Calculated properties

formula, functional, extra volume due to the impurity atom [Å³], energy remaining after the dopant is removed [eV], absolute residual volume change after dopant removal [Å³]
"substitutional As on Si site 1 (2 Ge and 2 Si neighbors) in layer 1 of the a-Ti0.50(Si,Ge)0.50/Si0.5Ge0.5 interface (sample 12)", r2SCAN, 2.50, 0.00084, 0.14
"substitutional B on Ge site 5 in plane 1 of the Si0.5Ge0.5/amorphous Ti0.50(Si,Ge)0.50 interface (4 Ti and 2 Ge neighbors, wide sample 9)", r2SCAN, -9.40, 0.00050, 0.098
sample 14 of silicon contacted by amorphous Ti0.50Si0.50 with the Si atom at site 3 of plane 2 (adjacent to 2 Ti and 4 Si) replaced by Sb, r2SCAN, 11.3, 0.00028, 0.30
"amorphous Ti0.62(Si,Ge)0.38 contact on Si0.5Ge0.5 (sample 3) with S next to 4 Ti, 2 Ge and 1 Si atoms at void site 3 of the film", r2SCAN, 16.3, 0.19, 2.6
"substitutional In on Si site 4 of plane 2, with 4 Si nearest neighbors, in sample 2 of an amorphous Mo0.33Si0.67 contact to Si", r2SCAN, 11.2, -0.00051, 2.4
"substitutional B on Si site 1 of plane 3, with 4 Si nearest neighbors, in sample 21 of an amorphous Ti0.50Si0.50 contact to Si", r2SCAN, -12.8, 0.0016, 0.25
"Si0.5Ge0.5 contacted by an amorphous Ti0.33(Si,Ge)0.67 film incorporating gallium on silicon site 13 (adjacent to 4 Ti, 2 Ge and 1 Si, sample 4)", r2SCAN, 0.603, 0.00069, 0.066
"substitutional P on Si site 2 (2 Ge and 2 Si neighbors) in layer 3 of the a-Ti0.50(Si,Ge)0.50/Si0.5Ge0.5 interface (sample 9)", r2SCAN, 4.84, 0.0022, 0.69
"As for Ge in plane 2 (site 2, with 4 Ge as neighbours) at a contact of amorphous Ti0.50Ge0.50 on Ge, sample 1", r2SCAN, 0.842, -0.00025, 0.11
"substitutional In on Si site 4 of plane 3, with 4 Si nearest neighbors, in sample 3 of an amorphous Ti0.50Si0.50 contact to Si", r2SCAN, 10.5, 0.0024, 0.17
"S-doped a-Ti0.50Si0.50 contact on Si (sample 18, dopant on Si site 2 in the film, next to 4 Si)", r2SCAN, 1.12, -0.00019, 0.0055
"In for Ge in plane 1 (site 3, with 2 Ge and 2 Si as neighbours) at a contact of amorphous Ti0.50(Si,Ge)0.50 on Si0.5Ge0.5, sample 7", r2SCAN, 4.86, -0.00036, 0.28
"P for Si in the film (site 10, with 7 Ni and 2 Si as neighbours) at a contact of amorphous Ni0.50Si0.50 on Si, sample 3", r2SCAN, 0.317, 0.00091, 0.12
sample 1 of germanium contacted by amorphous Ti0.50Ge0.50 with the Ge atom at site 1 of plane 1 (adjacent to 1 Ti and 4 Ge) replaced by Ga, r2SCAN, -2.11, 5e-05, 0.27
sample 14 of silicon contacted by amorphous Ti0.50Si0.50 with the Si atom at site 3 of plane 1 (adjacent to 4 Ti and 2 Si) replaced by Se, r2SCAN, 3.44, 0.00078, 0.21
"C-on-Ge substitutional defect with 3 Ti and 3 Ge neighbours in the amorphous Ti0.50(Si,Ge)0.50 overlayer on Si0.5Ge0.5 (contact sample 2, site 1)", r2SCAN, -11.2, 0.0066, 1.3
"aluminum dopant replacing silicon at film site 5, next to 7 Ti and 1 Si atoms, in sample 9 of an amorphous Ti0.50Si0.50 contact to silicon", r2SCAN, 2.45, 0.00022, 0.023
"Se for Ge in plane 5 (site 3, with 1 Ge and 3 Si as neighbours) at a contact of amorphous Ti0.33(Si,Ge)0.67 on Si0.5Ge0.5, sample 4", r2SCAN, 6.44, 0.0016, 0.18
"gallium dopant replacing silicon at film site 5, next to 6 Ti and 2 Si atoms, in sample 6 of an amorphous Ti0.50Si0.50 contact to silicon", r2SCAN, 0.879, 0.00053, 0.14
"Sb-doped a-Ti0.33(Si,Ge)0.67/Si0.5Ge0.5 contact (sample 1, dopant on Ge site 4 in plane 2, with 3 Ge and 1 Si neighbors)", r2SCAN, 7.02, 0.00015, 0.11
"As for Si in plane 1 (site 2, with 2 Ti and 2 Si as neighbours) at a contact of amorphous Ti0.50Si0.50 on Si, sample 10", r2SCAN, -1.82, 0.00082, 0.0051